[r2SCAN+U] Cu2NiGeO4 (Fmm2): ρλ along the worst axis = 233 ×10⁻¹⁶ Ω m², spin polarization of the current = 19 %
[DFT (r2SCAN)] Yb2Zn17 (R-3m): wavelength of the reflectance dip = 600 nm, reflectivity at the dip = 60 %
[r2SCAN+rVV10] rhombohedral Y3Rb4SbS8 (R-3m, rhombohedral): minimum yttrium–sulfur bond distance d_min = 2.76 Å, minimum antimony–sulfur bond distance d_min = 2.77 Å, minimum rubidium–sulfur bond distance d_min = 3.29 Å
[DFT (r2SCAN)] orthorhombic Au2Pd3Mn3 (Pmmm, orthorhombic): avg. Bader charge (Mn) = 0.89 e, avg. Bader charge (Pd) = -0.40 e, avg. Bader charge (Au) = -0.73 e
[DFT (r2SCAN)] orthorhombic Ga4PdRhSc2 (Amm2, orthorhombic): imaginary part of the dielectric constant due to interband transitions at 3 eV = 13, imaginary part of the dielectric constant due to interband transitions at 5 eV = 8.7
[DFT (r2SCAN)] WRu6Al5 (Cmmm): compression modulus = 241 GPa
[DFT (r2SCAN)] tetragonal Ga8AuMg2 (P4/mmm, tetragonal): σ_abs/V for a small spherical nanoparticle in water at λ = 400–700 nm = 5.3 μm²/μm³, σ_abs/V for a small spherical nanoparticle in water at λ = 700–1350 nm = 1.5 μm²/μm³
[GW (G₀W₀@r2SCAN)] hexagonal MgK6O4 (P6_3mc, hexagonal): calculated band gap = 4.0 eV